First-principles data

When InNbCN (P6̄m2) is calculated with rVV10, the electronic density of states near the Fermi level (within about 0.2 eV) is 0.606 states/eV per atom.